[PBEsol ΔSCF on HSE06 geometries] fully strained Si0.5Ge0.5 on Si(001), Si atom (bonded to 2 Si at 2.37 to 2.50 Å and 1 Ge at 2.41 Å; 1.9 Å from the defect's centre; 3.5 Å into the Si0.5Ge0.5 from the interface) at a Si vacancy (charge -1; spin moment 1 μB; 4.9 Å into the Si0.5Ge0.5 from the interface) in a stack (remark: atoms' shifts narrowly missed their lab check; one small model of the interface; the mean of any spin-split line; includes a move of the unpaired electrons, which photoemission may not show; the frozen core made Si's shifts 12% too large in test molecules): ΔBE (Si 2p, same atom, with defect minus without) = -0.11 eV